Computed values

- gas-phase dissociation AlCl2(OMe) → AlCl2 + OCH3: PBE0-D3(BJ)//ωB97X-D3(BJ) (remark: not checked against measurements) bond dissociation energy at 0 K 4.53 eV
- gas-phase reaction MoF6 + cyclo[CH2SiH2CH2SiH2] → Mo(CH2SiH2CH2SiH2F)F5, second reactant: a molecular model of a carbosilane ring of two Si; surface modeled: a low-k organosilicate: ωB97X-D3(BJ) ΔS of reaction at 1 bar and 298 K -139.5 J/(mol K), ZPE correction to ΔH$_{rxn}$ 9.0 kJ/mol
- P21/c monoclinic phase of HfO$_{2}$ with La dopants on 6.25% of cation sites and Ta co-dopants on 6.25%, +2% biaxial strain relative to the polar phase's (001) plane, lowest-energy orientation for this phase, one Hf$_{28}$La$_{2}$Ta$_{2}$O$_{64}$ SQS cell: r2SCAN+rVV10 density 9.838 g cm⁻³, effective phonon frequency of the polar modes 320 cm⁻¹
- C6H6 adsorbed on Mo(110): optB88-vdW//rev-vdW-DF2 (remark: the same calculation in rev-vdW-DF2 missed its lab check) adsorbate binding energy (negative = attractive) -2.33 eV, ΔE$_{form}$ (ref. CH$_{4}$(g) and H$_{2}$(g)) 3.95 eV
- amorphous In-Ga-Zn-O (In:Ga:Zn = 1:3:6), O atom (neighbours Ga at 1.92 Å (which has 4 O), Zn at 1.99 Å (4 O), Zn at 2.01 Å (4 O), Zn at 2.07 Å (4 O); 2.55 Å from the defect) at an O vacancy (charge +2; the missing O was bonded to 4 Zn; nearest metals Zn at 2.2 Å, Zn at 2.3 Å, Zn at 2.5 Å, Zn at 2.6 Å and Zn at 2.7 Å), 1 eV broadening, energies calibrated against the measured ZnO peak: r2SCAN with a full core hole (remark: such values missed their lab check; a learned potential made the glass) onset energy of the oxygen K-edge NEXAFS spectrum at the 0.25 Mb level 532.18 eV, centre of gravity of the oxygen K-edge X-ray absorption spectrum over 528–548 eV 538.58 eV, oxygen K-edge absorption peak energy (1st of 3 peaks) 535.0 eV, photon energy of O K-edge absorption peak 2 of 3 537.7 eV, O K-edge XANES peak position (peak 3 of 3) 542.6 eV
- HfO$_{2}$ on Si(001) with an interfacial SiO$_{2}$ layer, Si atom (bonded to 3 O at 1.63 to 1.65 Å and 1 Si at 2.41 Å; 1.3 Å from the defect's centre; 2.7 Å into the amorphous SiO2 from the Si/SiO2 interface at the channel's upper face) at an O vacancy (charge 0; 2.7 Å into the amorphous SiO2 from the SiO2/HfO2 interface nearest the channel's upper face) in a stack: PBEsol ΔSCF on HSE06 geometries (remark: atoms' shifts narrowly missed their lab check; one small model of the interface; the frozen core made Si's shifts 12% too large in test molecules) Si 2p core-level shift relative to the same atom in the defect-free structure -0.56 eV, Si 2p ΔBE, initial-state part (with defect minus without, same atom) -0.08 eV, contribution of final-state screening to the silicon 2p XPS shift compared with the same atom without the defect -0.48 eV
- cleavage of fluorine from surface-bound WOF, with WO and F both staying adsorbed, on tetragonal WSi$_{2}$(112) terminated by silicon: harmonic transition-state theory on optB88-vdW//rev-vdW-DF2 (remark: the same calculation in rev-vdW-DF2 missed its lab check on barriers) log10 of the forward rate coefficient in s⁻¹ at 200 °C 3.2, log10 of the forward rate coefficient in s⁻¹ at 300 °C 4.8, log10 of the forward rate coefficient in s⁻¹ at 400 °C 6.0, common logarithm of the rate constant of the back reaction in s⁻¹ per site, at 300 °C and unit coverages 1.3
- OH-terminated amorphous SiO$_{2}$ (4.1 OH nm⁻²), reaction O-H* + Ru(EtCp)2 → O-Ru(EtCp)* + EtCpH (Ru(EtCp)2 = bis(ethylcyclopentadienyl)ruthenium) at a full inhibitor layer of butylphosphonic acid (bound by BuPO3H2 + OH* → PC4H10O3* + H2O; 3.4 per nm²), 1.45 nm² supercell, gas pressure 10 Pa: transition-state theory on rev-vdW-DF2//r2SCAN+rVV10 (remark: not checked against measurements; from a constrained structure, not a true saddle; one patch of a glass that a learned potential made; the final products' energy is unknown; the slab has a lower form; with estimated vibrations) log10 of the site-normalized net reaction rate in s⁻¹ at 150 °C, with competing channels neglected -89.0, log10 of the site-normalized net reaction rate in s⁻¹ at 250 °C, with competing channels neglected -72.7, log10 of the site-normalized net reaction rate in s⁻¹ at 350 °C, with competing channels neglected -61.5
- a shorted capacitor of wurtzite AlN (0001) between CoAl(110) electrodes, 8 cation planes thick, CsCl-type CoAl strained to fit the film, abrupt single-domain model, at the interface that the polarization points away from: r2SCAN+rVV10 (remark: not checked against measurements) film–electrode spacing, measured from the outermost cations to the first electrode plane 2.51 angstrom, buckling of the first electrode layer 0.13 angstrom, areal charge density σ of the nearer electrode half from Bader analysis 5.24 e/nm², average atoms-in-molecules (AIM) charge q(N) of the film's outermost nitrogen -2.24 e, height of the film's outermost N atom relative to its last cation plane 0.64 angstrom
- Ga-Zn-O in the amorphous phase (Ga:Zn at. ratio 2:1), Ga atom (bonded to 4 O; 3.20 Å from the defect) at an O vacancy holding one H (charge +1; as H on metal; the missing O was bonded to 3 Ga; nearest metals Ga at 1.8 Å, Ga at 2.0 Å, Ga at 2.3 Å, Zn at 3.2 Å and Ga at 3.3 Å): LAK on r2SCAN geometries (remark: such values missed their lab check; a learned potential made the glass) quadrupole interaction constant C_Q of the ⁷¹Ga nucleus 18.2 MHz
- surface decomposition of CHC* to C2* + H* on the Al termination of Al$_{3}$Ta(110): r2SCAN+rVV10//rev-vdW-DF2 (remark: not checked against measurements) reaction energy relative to isolated adsorbed species, without coadsorbate interactions 0.90 eV
- gaseous PtBr(CO)2, name: bromodicarbonylplatinum: B2GP-PLYP-D3(BJ)//ωB97X-D3(BJ) (remark: not checked against measurements) IP_vert 8.56 eV, IP_ad 8.32 eV, vertical electron affinity (VEA) 2.54 eV, adiabatic electron affinity 3.36 eV, vertical detachment energy (VDE) of the anion 4.00 eV